First-principles data

- rhombohedral Bi2RuTiO6 (R-3, rhombohedral): DFT (PBEsol) (remark: doubtful: the gap is so narrow that the bands may be inverted) average electron effective mass 0.26 m₀
- rhombohedral SrSc2TiO6 (R32, rhombohedral): DFT (PBEsol) average electron effective mass 1.08 m₀
- rutile GeO2 (P42/mnm, tetragonal), +1% biaxial strain in the (001) plane: DFT (PBE) average electron effective mass 0.23 m₀
- monoclinic Ga2AlBN4 (Pm, monoclinic): DFT-LDA average electron effective mass 0.36 m₀
- orthorhombic SiSe2, +1.5% biaxial strain in the (100) plane: DFT-LDA (remark: doubtful: it relaxed to a cell whose proportions differ from the given one's by over 8%) average electron effective mass 0.48 m₀
- monoclinic SnGe7SSe7 (Pm, monoclinic), +0.75% uniaxial strain along [001]: rVV10 (remark: doubtful) average electron effective mass 0.30 m₀
- NaTa3O8 (Pmmn), +1.2% uniaxial strain along [010]: DFT (PBEsol) average electron effective mass 1.03 m₀
- rhombohedral ordered AlP0.5As0.5 (R3m, rhombohedral): RPBE average electron effective mass 0.33 m₀